1. potassium trifluoroberyllate (No. 4): r2SCAN+rVV10 ρ 2.69 g/cm³, decomposition energy ΔEd (compound minus competing phases) 11 meV per atom, cohesion energy 4.89 eV/atom
2. AuInTe2 (No. 135): r2SCAN+rVV10 atomic volume 30.3 Å^3/atom
3. LiGd2AsO6 (P21/c): PBE magnetization M 0.00 μB/atom
4. CaMo2Na4S6 (No. 12): r2SCAN magnetization M 0.00 μB/atom